Compound	Symmetry	System	Functional	Cell volume per atom [A^3/atom]
CoCuInSb	Pmn2<sub>1</sub>, no. 31	under biaxial strain of +2.4% in the (001) plane	PET-OMat-S (machine-learned potential)	18